Simulation summary

Calculations on AcCoC2 (space group P41) (temperature: 600, bands: hse06, carriers: electrons, doping: 19) with perturbation theory (r2SCAN) yield an electronic contribution to the dielectric constant as entered in AMSET of 23.6.